Computed values

Q: What does PET-MAD-S 1.6 (machine-learned potential) give for ordered In0.5Al0.5Sb (space group P-4m2) (-0.5% uniaxial strain parallel to [100])?
A: The wavenumber of the lowest-lying optical phonon at the Brillouin zone centre (negative if imaginary) is 48.19 cm^-1.

Q: What does GGA-PBEsol give for chalcopyrite CuGaSe2 (space group I-42d) (+0.5% uniaxial strain parallel to [110])?
A: The strain averaged over the two transverse directions is -0.150 %.

Task: estimate the GGA-PBE result for Cd2Hg2S3Se (space group P3m1) (+2% biaxial strain parallel to (10-10)).
Answer: wavenumber of the lowest-lying optical phonon at the Brillouin zone centre (negative if imaginary) 24.49 cm^-1

Task: estimate the Stillinger-Weber (force field) result for HgCdSeTe (space group R3m) (remark: without LO-TO splitting).
Answer: highest optical phonon frequency at Γ 240 cm^-1

Task: estimate the DFT-LDA result for ZrTiCl6 (space group P-31m) (remark: doubtful: it includes the strain energy of another functional's geometry).
Answer: ΔEf -1.92 eV atom⁻¹

Task: estimate the PBE+D3(BJ) result for MoAsF (space group R3m) (+0.75% uniaxial strain along [1-100]) (remark: doubtful).
Answer: mh* (harmonic average over directions) 1.722 m_e

Task: estimate the GGA-PBEsol result for ordered Cu3Sb1.5As0.5 (space group R-3m).
Answer: mean atomic volume 19.6 Å3/atom

Q: What does MACE-MPA-0 (machine-learned potential) give for BiScO3 (space group P4mm)?
A: The relative energy E_rel (reference: R3c structure) is 89.20 meV/atom.

Task: estimate the GGA-PBE result for In5AlSb6 (space group Cm) (uniaxial [010] strain of +1.5%, laterally clamped).
Answer: calculated E_gap 0.00 eV

Q: What does PET-OMat-S (machine-learned potential) give for FePtNi (space group P3m1)?
A: The mean atomic volume is 13.1 Å3/atom.

Q: What does LAK give for NbMoN2 (space group P3m1) (at 12 gigapascals)?
A: The density of states within about 0.2 eV of the Fermi energy is 0.581 states/eV per atom and the avg. Fermi velocity vF is 3.158 10⁵ m/s.

Q: What does GGA-PBE give for K2TaBiO6 (space group P4/mmm)?
A: The ΔEf is -1.86 eV atom⁻¹.